Within r2SCAN, orthorhombic Ag5AuSn2 [Pbam] is found to have a states at the Fermi level of 0.33 per eV per atom.
CaZr5N6 [C2/m] was studied in r2SCAN, where its states at the Fermi level equals 0.26 per eV per atom.
Within r2SCAN, MgHf2Rh2 [P4/mbm] is found to have a states at the Fermi level of 0.59 per eV per atom.
Within r2SCAN+rVV10, rhombohedral Ca2RhGa [R3m] is found to have a states at the Fermi level of 0.65 per eV per atom.